DFT results

DFT-PBEsol gives the band of the O-H stretch of hydrogen-bonded OH bonded to two Al (one mode per cell) at the reacting site before the step O-MoF5* + H2O → O-MoF4(OH)* + HF (earlier: MoF6 binds at O-H and loses F as HF) on hydroxylated α-Al2O3(0001), with 15.3 bridging OH per nm² (1.4 nm² cell) (remark: not checked against measurements) an IR intensity per cell from the dynamic dipole normal to the surface of 55 km/mol. rev-vdW-DF2//r²SCAN+rVV10 predicts that the reaction SiH4(g) → SiH3* + H* (dissociative adsorption) at the two atoms of one dimer (bare Si and bare Si) on otherwise H-covered Si(001)-2×1 (2.36 nm² cell) (remark: r2SCAN+rVV10 missed its lab check on barriers) has an activation barrier relative to the adsorbed state of 0.28 eV, a ΔE‡ measured from the infinitely separated reactants of 0.00 eV, a barrier for the reverse reaction of 2.15 eV and an overall reaction barrier, maximum energy rise from any state to a subsequent state of 0.28 eV. r²SCAN+rVV10//rev-vdW-DF2 predicts that loss of one H atom from adsorbed CH3CH2C to the surface, forming CH3CHC* and H*, on Al-terminated RuAl(100) (remark: not checked against measurements) has a ΔEr (each adsorbed species calculated separately) of 0.15 eV. r²SCAN ΔSCF on r²SCAN+rVV10 geometries gives a surface Hf atom (bonded to 4 O and 4 F; 2.7 Å below the adsorbate-free surface's top heavy atom; one of 3 alike) beside intact adsorbed aniline on fluorinated monoclinic HfO2(-111), with 18.3 F per nm² (coverage 0.76 per nm²) (remark: its lab check passed, but had no case like this; the surface is metastable, as it has a lower form; a bond of the surface opens; less sure for a transition metal in a compound) a Hf 4f7/2 binding energy shift relative to the substrate peak of 0.86 eV, an initial-state contribution to the Hf 4f7/2 core-level shift relative to the substrate peak of 0.70 eV and a Hf 4f7/2 final-state shift vs. the substrate line of 0.16 eV. DFT-r2SCAN predicts that N on O's site next to Zr on Si's site in alpha-quartz SiO2 [P3221] (charge +2, C1 symmetry, local vibrational mode: the only one, mainly a stretch of O-N) (remark: its lab check passed, but had no case like this; may lie within the host's longitudinal optical band) has a harmonic ¹⁴N → ¹⁵N isotope shift for the defect N atom of -24.5 cm-1 and a ¹⁶O → ¹⁸O isotope shift of the harmonic frequency for an O atom 1.33 Å from the defect N atom of -27.0 cm-1. DFT-r2SCAN predicts that the 24 In atoms in amorphous InGaZnO4 (cooled at 270 K/ps) (defect-free, quenched sample 3) (remark: not checked against measurements; a learned potential made the glass) has a mean In 1s core-level binding-energy shift in the initial-state approximation for the 12 sites bonded to 5 O, with respect to the mean of all In sites of 0.11 eV and a mean In 1s core-level binding-energy shift in the initial-state approximation for the 12 sites bonded to 6 O, with respect to the mean of all In sites of -0.10 eV. optB88-vdW//rev-vdW-DF2 gives Mo(CO) adsorbed on Mo(321) (remark: the same calculation in rev-vdW-DF2 missed its lab check) a reaction energy to form it from solid molybdenum and gaseous CH4, H2O and H2 of 0.85 eV. r²SCAN+rVV10//rev-vdW-DF2 gives Ru(Me-amd)2(CO) adsorbed on Ru(10-15) (Me-amd: N,N'-dimethylacetamidinate) (remark: the same calculation in rev-vdW-DF2 missed its lab check; some starts fell apart, so it may be short-lived) a reaction energy of formation from solid ruthenium and the gases CH4, NH3, H2O and H2 of 6.71 eV. DFT-r2SCAN predicts that Cu_i migration in 4H-CSi [P6_3mc, #186] (path: the lowest for long-range travel, charge +1) (remark: a rival form or path lies close; not checked against measurements) has a migration energy Em at ΔV/V0 = -1.5% (hydrostatic) of 1.739 eV, a migration energy Em at ΔV/V0 = +1.5% (hydrostatic) of 1.657 eV, an activation energy for migration under -2% biaxial strain in the (001) plane of 1.726 eV, an activation energy for migration under +2% biaxial strain in the (001) plane of 1.648 eV, a minimum hopping barrier among orientations at ε = -1% under uniaxial stress σ ∥ [100] of 1.681 eV and a minimum hopping barrier among orientations at ε = +1% under uniaxial stress σ ∥ [100] of 1.649 eV. rev-vdW-DF2 gives the CH2CH2CH2CH2CH2CH2CH2CH2 ring adsorbed on Ir(211) a ΔE_ZPE,ads of -0.08 eV, a q_ads (Bader) of 0.11 e, a change in work function due to adsorption of one adsorbate per 1.09 nm² of -0.91 eV and a highest harmonic vibrational frequency of the adsorbate of 2977 cm-1. r²SCAN+rVV10 predicts that SiMe4 adsorbed on bare Cu2O(111) (coverage 0.81 per nm², intact) has an adsorbate net charge from Bader analysis of 0.06 e and a VL shift upon adsorption of -0.65 eV. one-shot HSE06 on r²SCAN+rVV10 orbitals and geometries predicts that a free-standing (110)-oriented anatase TiO2 film (I41/amd, 4 cation layers thick) (bare) (remark: not checked against measurements; one-shot gaps come out too wide in this compound; the k-mesh can miss a band edge) has a bulk-referenced electron affinity (average of the two surfaces) of 3.75 eV. DFT-PBEsol predicts that a perovskite SrTiO3 supercell of 8 formula units with 1 Ti replaced by Zn and 1 O removed (lowest arrangement found, stress-free, space group P1, pseudocubic axes a ≤ b ≤ c) (remark: not checked against measurements; omits the quantum motion that keeps real SrTiO3 non-polar; includes local shifts around the defects) has a mean Ti polar displacement ⟨ua⟩ of 0.022 Å, an average Ti polar off-centering along b of 0.030 Å and an average polar displacement of Ti along c of 0.007 Å. HISS predicts that an O vacancy with added H near the interface of amorphous HfO2 on monolayer WSe2 (2.0 Å into the amorphous HfO2 from interface 1) (remark: one site in one model; the passivant doesn't stay bonded at the defect; a nearby site is lower; a lower state of another sort isn't counted; includes a wider rearrangement of the stack; an unsure charge correction; the same calculation in HSE06 missed its lab check) has an ε(+3/+1) − E_VBM (monolayer WSe2) of 0.96 eV. DFT-r2SCAN gives tetragonal (P42/nmc) Hf0.5Zr0.5O2 with Ca on 6.25% of the cation sites and W on 6.25% of the cation sites (stress-free, one quasi-random Hf14Zr14Ca2W2O64 cell) (remark: the same calculation in r2SCAN+rVV10 missed its lab check; the tetragonal cell is distorted, and is tetragonal only on average) a total energy relative to the ferroelectric orthorhombic phase (Pca21) of 4.6 meV per formula unit. RPBE//rev-vdW-DF2 gives Si-terminated NbSi2(10-12) slab carrying adsorbed Nb(N(CH3)2) (remark: the same calculation in rev-vdW-DF2 missed its lab check) a reaction energy to form it from solid niobium and gaseous CH4, NH3 and H2 of 1.29 eV.